## SrMgIn [P4/nmm]
r2SCAN results
states at the Fermi level: 0.56 per eV per atom

## NaLiNi(PO4)F [P21/c]
r2SCAN+U results
bulk over shear modulus: 1.96
longitudinal sound speed: 6.76 km/s
transverse sound speed: 3.73 km/s
mean sound speed: 4.16 km/s
Debye temperature: 564 K
minimum lattice thermal conductivity: 1.6 W/(m K)

## Ca2Pd2P [Immm]
r2SCAN results
absorption of a small sphere in water (400 to 700 nm): 19 μm²/μm³
absorption of a small sphere in water (700 to 1350 nm): 5.0 μm²/μm³

## Ti4WIr5 [P4/mmm]
r2SCAN results
electrons per atom (filled shells, Ti 3d): 2.8
band centre from the Fermi level (filled shells, Ti 3d): -2.73 eV
electrons per atom (filled shells, W 5d): 4.9
band centre from the Fermi level (filled shells, W 5d): -3.27 eV
electrons per atom (filled shells, Ir 5d): 7.9
band centre from the Fermi level (filled shells, Ir 5d): -3.58 eV

## Ti4In3 [P63/m]
r2SCAN results
nearest neighbours (Ti–In): 2.82 Å

## C5H3N3 [P212121]
r2SCAN+rVV10 results
energy above hull: 335 meV/atom
cohesive energy: 5.27 eV/atom
density: 1.50 g/cm³

## Rb3Li2PdF9 [P-3m1]
r2SCAN results
r2SCAN gap without the coupling: 2.30 eV

## RhPd2Pt6 [C2/m]
r2SCAN results
resistivity times mean free path along worst axis: 6.36 ×10⁻¹⁶ Ω m²

## Ag3FeV2O8 [C2/c]
r2SCAN+U results
electrons per atom (filled shells, Ag 4d): 9.9
band centre from the valence band top (filled shells, Ag 4d): -1.75 eV
electrons per atom (filled shells, Fe 3d): 5.6
band centre from the valence band top (filled shells, Fe 3d): -6.42 eV
electrons per atom (filled shells, V 3d): 2.9
band centre from the valence band top (filled shells, V 3d): -4.05 eV

## PdGa4 [P-421c]
r2SCAN results
unscreened plasma energy of free electrons: 6.24 eV
least unscreened plasma energy over polarisations: 4.82 eV
lowest plasmon: 13.86 eV
plasmonic quality −ε1/ε2 at 633 nm: 0.69
sunlight absorbed by an opaque piece: 25 %
daylight through a 10 nm film: 14 %

## C15H12Cl2N2O2 [P-1]
r2SCAN+rVV10 shifted to the HSE06 gap results
refractive index at 589 nm (at 23° from a): 1.55
refractive index at 589 nm (nearly perpendicular to the ac plane): 1.97
refractive index at 589 nm (at 13° from c): 2.36

## Ca2PaIr2 [C2/c]
r2SCAN results
mean Bader basin volume (Ca): 15.2 Å³
mean Bader basin volume (Pa): 26.5 Å³
mean Bader basin volume (Ir): 34.1 Å³

## C8H8O4F2 [P-1]
r2SCAN+rVV10 shifted to the HSE06 gap results
refractive index at long wavelengths: 1.78
electronic permittivity: 3.17
refractive index at 589 nm: 1.89
birefringence at long wavelengths: 0.666
birefringence at 589 nm: 0.896
onset of direct absorption at 1 per μm: 3.32 eV

## ferroelectric RbH2PO4 [Fdd2]
r2SCAN results
electrons per atom (filled shells, O 2p): 5.1
band centre from the valence band top (filled shells, O 2p): -2.49 eV

## C12H13CsO9 [P-1]
r2SCAN+rVV10 shifted to the HSE06 gap results
refractive index at long wavelengths: 1.65
electronic permittivity: 2.72
refractive index at 589 nm: 1.67
birefringence at long wavelengths: 0.050
birefringence at 589 nm: 0.052
Abbe number: 53

## K2ZnSn2Se6 [P4/ncc]
r2SCAN+rVV10 results
field gradient Vzz (Zn): -0.42 ×10²¹ V/m²
field gradient's asymmetry (Zn): 0.00
quadrupole coupling size (Zn): 1.23 MHz
highest NQR line (Zn): 0.369 MHz
field gradient Vzz (Sn): 8.28 ×10²¹ V/m²
field gradient's asymmetry (Sn): 0.35